r2SCAN+rVV10 gives a wurtzite Al0.67Sc0.33N(0001) film sandwiched between Si-terminated CoSi2(111) electrodes under short-circuit conditions (8 cation planes thick, ordered alloy with zigzag chains of the rarer cation, fluorite-type CoSi2 strained to fit the film, abrupt single-domain model, polarized from bottom to top, with one N moved from the film's outermost layer into the electrode at the top interface, one per 83 Å², neutral cell) (remark: not checked against measurements; an electrode reconstructed) a distance from the vacancy to the nearest Si atom after relaxation of 2.60 angstrom, a distance from the vacancy to the nearest Sc atom after relaxation of 2.24 angstrom, a distance from the vacancy to the nearest N atom after relaxation of 2.98 angstrom, a distance from the vacancy to the nearest Al atom after relaxation of 1.91 angstrom, a distance from the moved N to the nearest Si (after relaxation) of 1.76 Å and a distance from the moved N to the nearest Co (after relaxation) of 1.92 Å.